Computed values

When the point defect N_O in monoclinic HfO2 [P21/c, No. 14] (O site in a shell of 3 Hf, mean radius 2.08 Å, charge states +4 and +3 with net moments of 1 μB and 0 μB respectively, the +4 state being metastable) is calculated with DD-r2SCAN (remark: it has rearranged away from the named sites; one charge is never the lowest (negative U); such values missed their lab check), the classical (Franck-Condon) emission energy for radiative electron capture at charge +4 is 3.52 eV and the vertical photoionisation energy for electron release from charge state +3 is 6.40 eV. We ran r2SCAN-D4//ωB97X-D3(BJ) on the gas-phase ion-pair formation e⁻ + ZrF4(OMe2) → ZrF3(OMe2)⁺ + F⁻ + e⁻ (remark: not checked against measurements) and found that its thermochemical threshold Eth(0 K) is 9.21 eV. We ran r2SCAN on PBEsol geometries on aluminum atoms randomly occupying niobium lattice sites in NbAl3 [I4/mmm, No. 139] (D0_22 phase, defects on 48% of Nb sites, or 12.0 per 100 total sites) (remark: a cell changed shape, which a film might not allow) and found that its density of states at the Fermi level is 0.34 states/(eV atom). When the point defect Ru_Ga in zinc-blende GaAs [F-43m, No. 216] (net magnetization 0 μB (q = +1), 1 μB (q = 0)) is calculated with HSE06 (remark: such values missed their lab check), the E(q = +1, Req of q = 0) − E(q = +1, Req of q = +1) is 0.17 eV, the Huang–Rhys factor on the q = +1 potential energy surface, starting from the q = 0 structure is 12, the effective mode energy in charge state +1, one-dimensional +1/0 configuration coordinate is 13 meV, the E(q = 0, Req of q = +1) − E(q = 0, Req of q = 0) is 0.17 eV, the Huang–Rhys factor on the q = 0 potential energy surface, starting from the q = +1 structure is 12 and the effective mode energy in charge state 0, one-dimensional +1/0 configuration coordinate is 14 meV. We ran B3LYP-D4/C-PCM on the second intermediate in the aqueous cleavage of the Y-O bond of YF2(H2O)-OY(OH)2(H2O) (a cluster model of Y2O3) by F⁻ (3 further explicit waters, etchant at 1 mol/L, a path on which the metal first binds the new group; at this point: with the bond whole and a new group other than water on the metal) and found that its length of the Y–O bond to the leaving group is 2.549 Å. We ran ωB97M-V//ωB97X-D3(BJ) on gaseous AlH(tBu) (name: (tert-butyl)hydridoaluminium) (remark: not checked against measurements) and found that its vertical IP is 6.94 eV, its EA_v is 0.79 eV, its AEA is 1.16 eV and its vertical detachment energy of the anion is 1.39 eV. When the etch step (*Si)2(*SiH)GeF + HF(g) → (*Si)(*SiH)GeF2 + *SiH (HF breaking the Ge-Si back bond) on Si0.5Ge0.5(100)-(2×1), with one H on each dimer atom (reactant-state bonds at one Ge centre: r(Ge–F) = 1.76 Å, r(Ge–Si) = 2.40/2.41/2.45 Å, cell area = 1.22 nm²) is calculated with ωB97M-V//r2SCAN+rVV10 (remark: not checked against measurements; one random arrangement of the alloy), the initial-state adsorption energy E_ads (negative values indicate binding) is -0.55 eV and the energy change from the separated reactants to the product is -0.12 eV. When wurtzite-structure AlN with 33.3% of its cation sites occupied by Y (zero stress, one Al32Y16N48 special quasirandom structure (SQS), single-domain) is calculated with r2SCAN+rVV10 (remark: not checked against measurements), the elastic tensor component C11 is 256 GPa, the elastic tensor component C12 is 134 GPa, the elastic tensor component C13 is 122 GPa, the elastic tensor component C33 is 227 GPa and the elastic tensor component C44 is 76 GPa. We ran r2SCAN+rVV10 on the etch reaction YF3(s) + CH3OH(g) → YF2(OCH3)(g) + HF(g) of bulk solid YF3 [Pnma] and found that its overall energy of reaction per atom etched is 5.38 eV. When the band of the bend of OH bonded to two Zr (the higher in wavenumber of 2 such; 2 modes per cell) at the reacting site after the step O-H* + HfCl4 → O-HfCl3* + HCl on hydroxyl-covered monoclinic ZrO2(-111) with 4.5 bridged OH groups per nm² (cell area 1.3 nm²) is calculated with PBEsol (remark: such values missed their lab check in r2SCAN+rVV10; the product may have lower forms), the harmonic vibrational frequency (intensity-weighted average) is 816 cm⁻¹. We ran r2SCAN+rVV10 on Cu adatom on a free-standing GaS monolayer containing a single top-layer S vacancy (adsorption site on approach from below) (remark: this method missed its lab check) and found that its height above the mid-plane of the sheet is -3.31 Å. We ran LAK on r2SCAN geometries on an O atom (bonded to 1 In and 3 Zn; 3.39 Å from the defect) at an O vacancy (charge 0; the missing O was bonded to 3 In; nearest metals In at 1.8 Å, In at 1.9 Å, In at 2.7 Å, Zn at 3.0 Å and Zn at 3.3 Å) in non-crystalline In-Zn oxide of metal composition In:Zn = 1:1 (remark: such values missed their lab check; a learned potential made the glass) and found that its oxygen-17 quadrupolar coupling C_Q is -2.03 MHz. When polar orthorhombic (Pca21) ZrO2 with Ba on 3.12% of the cation sites and compensating vacancies on 1.56% of the O sites ((111) film at +2% biaxial strain, one quasi-random Zr31BaO63 cell, single domain, axis 1 the long one and 3 along the polarization as counted from fluorite) is calculated with r2SCAN (remark: not checked against measurements), the d33,f along the film normal is -1.91 pm/V. When the first intermediate in the aqueous cleavage of the Si-Si bond of Si(SiH3)F2-SiH3 (a cluster model of silicon) by HF2⁻ with NH4⁺ (3 further explicit waters, etchant at 1 mol/L, its parts already together, associative path; at this point: adduct) is calculated with ωB97M-V/SMD//B3LYP-D4, the Wiberg bond order (WBO) of the silicon–silicon bond to the leaving group is 0.93, the IAO atomic charge at the Si centre is 1.19 e and the charge of the departing Si atom in the intrinsic atomic orbital basis is 0.32 e. When the point defect Sn_Al in Al3YN4 [Cm, No. 8] (alloy with ordered site occupancy, 2a crystallographic site with 4 adjacent nitrogen atoms, 1.96 Å away on average) is calculated with DD-RSH-CAM (remark: a further charge may be stable; this method missed its lab check), the q_max (stable charge states) is 1 e. We ran optB88-vdW//rev-vdW-DF2 on OH adsorbed on the Rh(211) surface (remark: the same calculation in rev-vdW-DF2 missed its lab check) and found that its formation energy referenced to gas-phase H2O and H2 is -0.62 eV. We ran rev-vdW-DF2//r2SCAN+rVV10 on the reaction Hf(NEtMe)4 → Hf(NEtMe)3* + NEtMe* (Hf(NEtMe)4 = tetrakis(ethylmethylamido)hafnium) at a full inhibitor layer of butylphosphonic acid (bound by BuPO3H2 → PC4H10O3* + ½ H2; 5.4 per nm²), less one molecule per cell, on clean W(110) (1.48 nm² supercell) (remark: not checked against measurements; a surface atom is drawn up, over an unknown barrier; from a constrained structure, not a true saddle; its electronic state is in doubt; the inhibitors move aside, over an unknown barrier; the reference layer relaxed to a lower form) and found that its apparent activation energy relative to the separated reactants is 11.42 eV, its activation barrier relative to the adsorbed state is 12.02 eV and its change in transition-state energy on inhibition, inhibited minus uninhibited, most favourable site on each surface is 14.12 eV. When O diffusion from a deeper to a shallower site at Al/Sc-terminated Al3Sc(111) (1.1 at./nm² of O, subsurface-to-surface migration between the most stable sites, starting depth up to 2.15 Å) is calculated with rev-vdW-DF2 + harmonic transition-state theory (remark: not checked against measurements), the log10 of the rate coefficient in 1/s at 200 °C is 9.1, the log10 of the rate coefficient in 1/s at 300 °C is 9.8 and the log10 of the rate coefficient in 1/s at 400 °C is 10.3. We ran PBEsol on HSE06 geometries on the point defect Sc_Si in low quartz (SiO2) (charge 0, spin 1/2, about C1 symmetry, nucleus: O with 2 Si at 1.60 to 1.63 Å, 2.52 Å from the atom with the most spin) (remark: HSE06, which gave the structure, may spread the hole too far) and found that its a_iso(¹⁷O) is -1.76 MHz, its anisotropic part b of the ¹⁷O hyperfine interaction (A∥ = a_iso + 2b) is -16.6 MHz, its ¹⁷O quadrupolar coupling constant CQ is -4.72 MHz and its N↑ − N↓ in the atom's Voronoi cell is 0.100 electrons. We ran r2SCAN on r2SCAN+rVV10 geometries on C in place of N at the 180° domain wall on (10-10) in wurtzite AlN (the zigzag inversion boundary IDB*, at +2% biaxial strain across the polar axis, charge -1, one defect per 93 Å² of wall) (remark: not checked against measurements; uncorrected for its images' field, which can attract the wall) and found that its defect-to-DW binding energy (positive means attraction) is 0.032 eV and its abs(E_domain 1 − E_domain 2) of the defect is 0.000 eV. We ran rev-vdW-DF2 with HSE06 band edges on interstitial Ar in 4H-SiC [P63mc] (with the pure elements as reservoirs) (remark: a lower state may be missing; not checked against measurements) and found that its formation energy (EF = Eg/2) is 13.13 eV and its stable charge state q at midgap EF is 1 e. When an O atom (bonded to 2 Ga and 1 Zn; 3.60 Å from the defect) at interstitial H (charge -1; as H on metal; nearest metals In at 1.7 Å, Ga at 2.7 Å, Zn at 3.0 Å, Zn at 3.3 Å and Ga at 3.5 Å) in low-density a-InGaZnO4 (ρ = 5.24 g/cm³) is calculated with r2SCAN (remark: such values missed their lab check; a learned potential made the glass; usually not the lowest form at this charge), the oxygen-17 quadrupolar coupling C_Q is 6.61 MHz and the quadrupolar asymmetry is 0.11. We ran LC-ωPBE-D3(BJ)/SMD//B3LYP-D4 on the aqueous cleavage of the Sn-O bond of Sn(OH)3-OSi(OH)3 (a cluster model of a silicate of Sn) by acid hydrolysis with H3O⁺ (1 M etchant, +3 explicit H2O, hydrolytic cleavage) (remark: this method missed its lab check; the metal has fewer neighbors than in many solids, so may react far more easily than its film; the metal may hold too few waters; ωB97M-V's barriers on metals are below measured ones; forms with a further bridge, which can be much lower, were left out) and found that its largest free energy barrier at 25 °C measured from the reactants or any preceding minimum is 44.6 kJ/mol and its log10 of the Eyring rate constant per bond (s⁻¹) at 25 °C and 1 M etchant is 5.0. We ran HSE06 on an interstitially incorporated O2 molecule in amorphous-phase Ga2O3 (remark: a learned potential made the glass; not checked against measurements, and a related check on crystals missed) and found that its standard deviation of the (0/-2) charge transition level across sites adjacent to voids is 0.26 eV, its standard deviation of the (0/-1) charge transition level across sites adjacent to voids is 0.43 eV and its standard deviation of the (-1/-2) charge transition level across sites adjacent to voids is 0.38 eV.